crystal, space group, method, bulk modulus K [GPa]
ZnMnCr4S8, F-43m, r2SCAN meta-GGA, 91
Pt2SnSb3, Pm, r2SCAN meta-GGA, 110